Simulation summary

Crystal  Symmetry  Case  Theory  Nearest-neighbour distance d_NN of Cr (neighbour: F), charge -4 [angstrom]
calcium difluoride  Fm-3m, cubic  Cr(i) center  r²SCAN  2.47